DFT results

(100) SrIrSi surface (P4/nmm), 12.2 Å film; MACE-MPA-0 (machine-learned potential); surface energy 0.9 J/m2
TaSn$_3$S$_6$Se$_2$, neutral sulfur vacancy (V$_{\mathrm{S}}$) (site 6 of 6) in a sheet, 36-atom cell, from the pure elements; r²SCAN+SOC (remark: doubtful: it includes the strain energy of another functional's geometry); formation energy 2.1 eV
(110) Co$_2$Ni$_2$GeSi$_3$ surface (Fmm2), 4.4 Å film; DFT-LDA; magnetic moment 0.0 μB/atom
(11-20) VHf$_2$TaC$_4$ surface (R-3m), 7.9 Å film; HLE17; work function 4.4 eV
Y$_2$Ge$_2$Bi (P4/mbm), antimony incorporated on the bismuth sublattice (Sb$_{\mathrm{Bi}}$), 1 in 6; r2SCAN meta-GGA; lattice constant a 7.658 Å; lattice constant c 4.115 Å; mean distance from the doped site to its 4 nearest neighbours 3.040 Å; change in volume per atom -0.495 %
(110) Hf$_2$ZrC$_3$ surface (I4/mmm), 4.6 Å film; DFT (PBEsol); density of states within about 0.2 eV of the Fermi level 0.143 states/eV per atom
Nb$_5$In (P4/mmm); TASK; density of states within about 0.2 eV of the Fermi level 0.717 states/eV per atom
HfTiPd$_2$Cu$_2$Al$_2$ (P-4m2); r2SCAN meta-GGA; reflectance at 589 nm 45.75 %; refractive index at 589 nm 2.916; extinction coefficient at 589 nm 2.483; refractive index at 193 nm 1.467; extinction coefficient at 193 nm 2.516
(010) IrAsTe surface (Pca2$_1$), 12.3 Å film; HISS+SOC; ionization potential 5.5 eV
A15 Nb$_3$Te, scandium incorporated on the niobium sublattice (Sc$_{\mathrm{Nb}}$), 1 in 24; optB88-vdW (remark: doubtful: it includes the strain energy of another functional's geometry); substitution energy -0.6 eV
Sc4Ag2CuAl (R-3m), neutral Ag-on-Sc antisite (8-fold site), 32-atom cell, from the pure elements; r²SCAN+SOC; formation energy 1.0 eV
LiTaIrAl (F-43m); r2SCAN meta-GGA; lattice constant a 6.128 Å; density 11.75 g/cm³; mean distance to the nearest neighbour 2.654 Å; shortest distance between two atoms 2.654 Å
4H(b)-TaSe$_2$, antimony incorporated on the selenium sublattice (Sb$_{\mathrm{Se}}$) (site 2 of 2), 1 in 32; r²SCAN+D3(BJ) (remark: doubtful: the cells may differ in a second way, such as a distortion that only some of them made, so their differences needn't come from the stated change); mean distance from the doped site to its 3 nearest neighbours 2.803 Å
In$_3$AlN$_4$ (Pmm2), neutral interstitial lithium atom (Li$_{\mathrm{i}}$), 32-atom cell; HSE06 hybrid DFT; calculated widest gap near the Fermi level 1.121 eV; calculated gap between filled and empty levels 0.000 eV
MgLa$_2$GeO$_6$ (R-3); HSE06 hybrid DFT; calculated widest gap near the Fermi level 6.102 eV; calculated gap between filled and empty levels 6.102 eV
Mn2Fe5Co (I4mm); DFT (PBEsol); transverse speed of sound in a polycrystal 3.549 km/s; elastic Debye temperature 534.4 K
(10-10) LaPdGa surface (P-62m), 12.4 Å film; DFT (PBEsol); work function 2.6 eV
Na2CdSiSe4 (I-42m); DFT (PBEsol); formation energy -0.8 eV/atom
SrVZnF$_6$ (P312), neutral interstitial copper atom (Cu$_{\mathrm{i}}$), 27-atom cell, from the pure elements; DFT (PBEsol); formation energy 2.6 eV
CuMoO$_4$-III, fluorine incorporated on the oxygen sublattice (F$_{\mathrm{O}}$) (next to 1 Cu and 1 Mo), 1 in 16; DFT (PBEsol) (remark: not the ground state); substitution energy -1.3 eV
SrBi$_2$S$_6$ (P-31m); r2SCAN meta-GGA; formation energy -0.4 eV/atom
Mn$_2$AgSnSe$_4$ (I-42m), indium incorporated on the tin sublattice (In$_{\mathrm{Sn}}$), 1 in 4; PBEsol+DMFT; largest lasting moment of a d shell in the paramagnet 4.314 μB; largest instantaneous moment of a d shell 4.373 μB
HfZr2TiTe8 (P2/m), sheet, 1 layer; rVV10; cleavage energy 0.4 J/m2
ScAuZnIn (F-43m); DFT (PBEsol) (remark: without LO-TO splitting); highest zone-center phonon 194 cm-1